Q: What does r²SCAN ΔSCF on r²SCAN+rVV10 geometries give for a surface O atom (bonded to Si, and to Al of the adsorbate; 0.3 Å below the adsorbate-free surface's top heavy atom) beside the adsorbed product of the step O-AlEt2* + NH3 → O-AlEt(NH2)* + C2H6 (earlier: AlEt3 monomer binds at O-H and loses Et as C2H6) on α-cristobalite SiO₂(101) with 4.9 Q³ silanols/nm² (adsorption density 0.61 nm⁻²) (remark: its lab check passed, but had no case like this; the product may have lower forms)?
A: The core-level O 1s binding energy (from the vacuum level of the adsorbate-free surface, calibrated to one measured line) is 536.67 eV, the core-level O 1s binding-energy shift (relative to the substrate's own line) is -1.31 eV, the initial-state part of the O 1s shift (relative to the substrate's own line) is -1.20 eV and the final-state (screening) part of the O 1s shift (relative to the substrate's own line) is -0.11 eV.

Task: estimate the rev-vdW-DF2//r²SCAN+rVV10 result for the reaction AlMe3 → AlCH3* + CH3* + CH3* (in which further bonds part too; AlMe3 = trimethylaluminium) on clean Ru(0001) (surface cell area 1.01 nm²) (remark: not checked against measurements; other bonds change too).
Answer: reaction energy (from the separated reactants to the adsorbed products, with the surface annealed) -2.96 eV

Task: estimate the ωB97M-V//PBE0-D3(BJ) result for the gas-phase reaction ReO3(OEt) → ReO3 + OEt (remark: not checked against measurements).
Answer: bond dissociation enthalpy at 298 K 389.4 kJ/mol, Gibbs energy of reaction at 298 K and 1 bar 335 kJ/mol, Gibbs energy of reaction at 500 K and 1 bar 296 kJ/mol and Gibbs energy of reaction at 700 K and 1 bar 258 kJ/mol

Task: estimate the harmonic transition-state theory on optB88-vdW//rev-vdW-DF2 result for H transfer from adsorbed Si₂H₆ to the Si/Ti-terminated C54-TiSi₂(131) surface (unit cell with a < b < c) to give SiH₃SiH₂* and H* (remark: the same calculation in rev-vdW-DF2 missed its lab check on barriers; an adsorbate has partly split).
Answer: log10 of the backward rate constant in s⁻¹ (300 °C, per site at unit coverages) 9.3

Task: estimate the RPBE//rev-vdW-DF2 result for CH3N adsorbed on Mo(110) (remark: the same calculation in rev-vdW-DF2 missed its lab check).
Answer: formation energy (against CH4(g), NH3(g) and H2(g)) 0.11 eV

Task: estimate the rev-vdW-DF2 on r²SCAN+rVV10 geometries result for one Ir atom on freestanding single-layer h-BN with an isolated B monovacancy (remark: not checked against measurements; leaving the opening costs more).
Answer: barrier to pass through the sheet from where it lands 2.12 eV

Task: estimate the rev-vdW-DF2 result for the dissociation of SiBrCl₂* into SiCl₂* and Br* on Si-terminated hexagonal MoSi₂(101̄1) (remark: not checked against measurements; the surface itself rearranges).
Answer: reaction energy (each species adsorbed separately) -0.96 eV

Task: estimate the PBE0-D3(BJ)/SMD//B3LYP-D4 result for the aqueous cleavage of the Si-O bond of SiH(OSiH3)2-OSiH3 (a cluster model of hydrogen silsesquioxane) by water (3 further explicit waters, in pure water, associative path) (remark: this method missed its lab check).
Answer: Gibbs energy barrier at 25 °C (largest rise from the reactants or any minimum reached first) 80.3 kJ/mol and log10 of the Eyring rate per bond in s⁻¹ (25 °C, in pure water) -1.3